Computed values

r2SCAN+rVV10 run on bare rutile TiO2(110), surface Ti atom (bonded to 5 O, and to Cl of the adsorbate; 1.4 Å below the adsorbate-free surface's top heavy atom; one of 3 alike) beside the adsorbed product of the step HfCl4 → HfCl3* + Cl*, coverage 0.87 per nm² (remark: the product may have lower forms) finished: d_min(Ti–O) = 1.86 Å, longest Ti–O bond length = 1.99 Å, interatomic distance of the Ti-Cl bond (substrate to adsorbate) = 2.60 Å
ωB97X-D3(BJ) run on gaseous AlH2(SH), name: dihydrido(sulfanyl)aluminium finished: zero-point vibrational energy (ZPVE) = 0.627 eV, lowest vibrational frequency in the harmonic approximation = 373 cm⁻¹, ω_max (harmonic) = 2752 cm⁻¹
r2SCAN+rVV10 + SOC run on O_Se substitution with a neighbouring V_Se on the far side of free-standing 1L 2H-MoSe2 (remark: such values missed their lab check) finished: trap level Et − Ev (+/0) = -0.26 eV, trap depth Ec − Et (+/0) = 1.72 eV, vacuum-referenced (+1/0) charge transition level = -5.74 eV, trap level Et − Ev (0/-) = 1.27 eV, trap depth Ec − Et (0/-) = 0.19 eV, vacuum-referenced (0/-1) charge transition level = -4.21 eV
r2SCAN+rVV10 run on hydroxylated monoclinic HfO2 (001) surface with 7.6 bridging OH/nm², after uptake of 5.7 HCl/nm², 1.05 nm² cell (remark: a rebuilt layer, which a real surface needn't reach) finished: vacuum-referenced valence-band maximum (VBM) of the slab = -8.24 eV, CBM of the slab vs. vacuum = -4.08 eV